Q: What does r2SCAN give for the 24 Ga atoms in non-crystalline InGaZnO$_4$ formed by cooling at 3 kelvin per picosecond (defect-free, quenched sample 2) (remark: not checked against measurements; a learned potential made the glass)?
A: The initial-state contribution to the gallium 1s binding-energy shift, averaged over the 21 atoms bonded to 4 O and referenced to the average of all gallium atoms is 0.02 eV and the initial-state contribution to the gallium 1s binding-energy shift, averaged over the 3 atoms bonded to 5 O and referenced to the average of all gallium atoms is -0.14 eV.